At the rev-vdW-DF2 on r²SCAN+rVV10 geometries level, one Re atom on free-standing graphene with a four-atom hole (one C and its three neighbours) whose 6 rim atoms each carry one H (remark: the same calculation in r2SCAN+rVV10 missed its lab check) shows a saddle-point energy for permeation through the sheet, relative to an adatom on the pristine sheet of -1.71 eV.